compound & space group & system & theory & remark & surface energy [J m-2] & measured \\
\hline
SnPbSSe (11$\bar{2}$0) & R3m & slab thickness = 12.8 Å & DFT-LDA & doubtful: it includes the strain energy of another functional's geometry & 0.53 & - \\
chalcopyrite cadmium tin diphosphide (110) & - & slab thickness = 4.2 Å & DFT (PBEsol) & - & 0.57 & - \\
Nb$_{2}$CN (11$\bar{2}$0) & P3m1 & slab thickness = 4.9 Å & DFT (PBEsol) & - & 1.58 & - \\
hexagonal cadmium(II) selenide (11$\bar{2}$0) & - & slab thickness = 8.6 Å & MACE-MPA-0 (machine-learned potential) & - & 0.24 & - \\
MoW (100) & Cmmm & slab thickness = 9.4 Å & WC & doubtful: it includes the strain energy of another functional's geometry & 3.90 & - \\
zinc-blende gallium(III) antimonide (110) & - & slab thickness = 13.2 Å & DFT (PBE) & - & 0.45 & - \\
löllingite (iron diarsenide) & - & (010) facet, slab thickness = 11.7 Å & DFT (PBE) & doubtful & 1.30 & - \\
delta′-dititanium nitride (101) & - & slab thickness = 11.2 Å & r2SCAN meta-GGA & - & 2.62 & - \\
Ni$_{3}$Fe$_{2}$ (10$\bar{1}$1) & R$\bar{3}$m & slab thickness = 4.3 Å & MACE-MPA-0 (machine-learned potential) & - & 2.14 & - \\
ZnMgO$_{2}$ (110) & P4/mmm & slab thickness = 6.4 Å & vdW-DF-C09 & - & 1.24 & - \\
WSiC$_{2}$ (11$\bar{2}$0) & P3m1 & slab thickness = 4.6 Å & DFT (PBEsol) & - & 2.27 & - \\
C49 titanium disilicide (001) & Cmcm & slab thickness = 7.1 Å & rSCAN & doubtful: it includes the strain energy of another functional's geometry & 1.69 & - \\
InScYN$_{3}$ (010) & Imm2 & slab thickness = 4.7 Å & DFT-LDA & doubtful: it includes the strain energy of another functional's geometry & 1.20 & - \\
ZrNbCN & P4/mmm & (110) surface, 6.9 Å film & PET-OMat-S (machine-learned potential) & - & 1.07 & - \\
CuAl (110) & P4/mmm & slab thickness = 11.8 Å & PET-OMat-S (machine-learned potential) & - & 1.21 & - \\
AlGaN2 & Pca21 & (100) surface, 5.5 Å film & DFT (PBE) & - & 1.68 & - \\
Cd$_{4}$MgS$_{4}$Te (100) & I$\bar{4}$m2 & slab thickness = 4.3 Å & WC & doubtful: it includes the strain energy of another functional's geometry & 0.39 & - \\
Mn$_{2}$SiGe (100) & P2$_{1}$ & slab thickness = 4.6 Å & PET-OMat-S (machine-learned potential) & - & 1.43 & - \\
Ni$_{5}$Pd (100) & C2/m & slab thickness = 11.3 Å & DFT (PBEsol) & - & 2.46 & - \\
Hf$_{2}$N$_{2}$O (100) & C2/m & slab thickness = 4.4 Å & optB88-vdW & doubtful: it includes the strain energy of another functional's geometry & 2.18 & - \\
CuCoSi$_{2}$ (100) & Pmn2$_{1}$ & slab thickness = 6.8 Å & DFT (PBE) & - & 1.68 & - \\
SnMg$_{2}$SiN$_{4}$ (100) & I$\bar{4}$ & slab thickness = 4.7 Å & PBE+D3 & doubtful: it includes the strain energy of another functional's geometry & 1.83 & - \\
Ga$_{2}$In$_{3}$P$_{3}$As$_{2}$ (11$\bar{2}$0) & R3m & slab thickness = 8.2 Å & PBE+D3(BJ) & doubtful: it includes the strain energy of another functional's geometry & 0.73 & - \\
Sn$_{8}$PtPd (100) & C222 & slab thickness = 12.9 Å & r2SCAN meta-GGA & doubtful: it includes the strain energy of another functional's geometry & 0.75 & - \\
Ti$_{2}$CN (10$\bar{1}$0) & R$\bar{3}$m & slab thickness = 5.2 Å & PET-OMat-S (machine-learned potential) & - & 3.32 & - \\
Co$_{2}$C (dicobalt carbide) & Pnnm & (100) facet, slab thickness = 4.3 Å & DFT-LDA & doubtful: it includes the strain energy of another functional's geometry & 3.00 & - \\
PdCo$_{3}$ (100) & Imm2 & slab thickness = 7.7 Å & DFT (PBE) & doubtful: it includes the strain energy of another functional's geometry & 2.27 & - \\
polar orthorhombic zirconium(IV) oxide (100) & - & slab thickness = 10.5 Å & SevenNet-0 (machine-learned potential) & - & 1.02 & ZrO2 (monoclinic, P21/c): mean surface energy 2.9 J/m² (surface enthalpy, hydrated surface, averaged over facets, calorimetry on nanoparticles) \\
beta-trisilicon tetranitride (0001) & - & slab thickness = 4.4 Å & DFT (PBE) & - & 2.83 & Si3N4 (phase not stated): mean surface energy 1.8 J/m² (powder, clean, not oxidised) \\
Sn2GePb & P3m1 & (11-20) surface, 9.2 Å film & DFT-LDA & doubtful: it includes the strain energy of another functional's geometry & 0.51 & - \\
Zn$_{3}$Si$_{2}$GeN$_{6}$ (10$\bar{1}$0) & P31m & slab thickness = 9.4 Å & PET-MAD-S 1.6+D3(BJ) (machine-learned potential) & - & 1.57 & - \\
hexagonal zinc monosulfide (10$\bar{1}$0) & - & slab thickness = 10.0 Å & PET-OMat-S+D3(BJ) (machine-learned potential) & - & 0.63 & - \\